First-principles data

Task: estimate the r2SCAN result for Ti2WB6 in R3m.
Answer: calculated band gap 0.00 eV

Task: estimate the r2SCAN result for Ca3GeO5 in Pmn21.
Answer: calculated band gap 3.79 eV